Calculated properties

DFT-r2SCAN gives cubic LaNiSb in F-43m an electron effective mass of 0.59 electron masses.
optB88-vdW gives monoclinic BaAu2SnTe2Se2 in C2 an electron effective mass of 0.41 electron masses.
DFT-r2SCAN predicts that trigonal KMgPCl6 in P312 has an electron effective mass of 1.69 electron masses.
DFT-PBEsol gives monoclinic K2RbSc3Se6 in Cm (remark: doubtful) an electron effective mass of 0.73 electron masses.
mTASK gives tetragonal Cs2CaMgAs2 in P-4m2 an electron effective mass of 0.40 electron masses.
mTASK predicts that BaGaBi in P3m1 has an electron effective mass of 0.26 electron masses.
DFT-PBEsol predicts that monoclinic BaSr2ZnTe4 in P2/m has an electron effective mass of 0.10 electron masses.
r²SCAN+SOC predicts that Li2SrGeSe2S2 in Fmm2 has an electron effective mass of 0.42 electron masses.
DFT-r2SCAN gives cubic ScAlF6 in Fm-3m (remark: doubtful) an electron effective mass of 6.72 electron masses.
DFT-PBEsol predicts that YBS3 in C2/m (remark: doubtful: two programs disagree under PBEsol) has an electron effective mass of 1.11 electron masses.
mTASK gives trigonal Y2In3Ga3As8 in P3m1 an electron effective mass of 0.10 electron masses.
PBEsol+D3 gives rhombohedral Ag3SF in R3 an electron effective mass of 0.48 electron masses.
DFT-PBEsol predicts that orthorhombic AlGa2B2P5 in Imm2 (remark: doubtful: the gap is so narrow that the bands may be inverted) has an electron effective mass of 0.32 electron masses.
mBEEF gives monoclinic As3PTe6 in Cm (remark: doubtful) an electron effective mass of 0.19 electron masses.
r²SCAN+D3(BJ) predicts that HfSe2I2 in C2/m has an electron effective mass of 0.75 electron masses.
r²SCAN+D3(BJ)-ATM gives tetragonal Sr2HfZrO6 in I4/m an electron effective mass of 0.67 electron masses.
DFT-PBEsol predicts that CaIn2S3O in Cm has an electron effective mass of 0.25 electron masses.
DFT-r2SCAN predicts that Y4ScInN6 in Pm has an electron effective mass of 0.30 electron masses.
DFT (LDA) predicts that triclinic InAsS3Se in P1 has an electron effective mass of 0.84 electron masses.
DFT-PBEsol gives Sn2PbSiO8 in Imm2 an electron effective mass of 0.17 electron masses.
TASK predicts that orthorhombic MgSiPAs in I212121 has an electron effective mass of 0.34 electron masses.
r²SCAN+rVV10 predicts that rhombohedral NaAg2AlF6 in R-3 has an electron effective mass of 0.51 electron masses.
HISS predicts that AgAuCdSiS4 in I-4 has an electron effective mass of 0.22 electron masses.
DFT-PBEsol gives trigonal MgCd2Zn5O8 in P3m1 (remark: doubtful: the gap is so narrow that the bands may be inverted) an electron effective mass of 0.10 electron masses.
EV93 gives tetragonal HgAg2SiTe4 in I-42m (remark: doubtful: the gap is so narrow that the bands may be inverted) an electron effective mass of 0.05 electron masses.
SCAN gives cubic MgZrIrTl in F-43m an electron effective mass of 1.09 electron masses.
HLE17 gives Fr6O2IBr in P-6m2 an electron effective mass of 0.35 electron masses.
r²SCAN+D3(BJ)-ATM+SOC gives tetragonal YInSbAsO8 in I-4m2 an electron effective mass of 0.35 electron masses.
HISS gives orthorhombic Ga4AlAs2Sb3 in Imm2 (remark: doubtful) an electron effective mass of 0.15 electron masses.
r²SCAN+D4 gives Zn4AsPN6 in Cm an electron effective mass of 0.27 electron masses.
DFT-PBEsol gives Cu2CdGeS3Se in Cm (remark: doubtful: the gap is so narrow that the bands may be inverted) an electron effective mass of 0.06 electron masses.
MS-B86bl predicts that orthorhombic CaPbZr2O6 in Imm2 has an electron effective mass of 0.55 electron masses.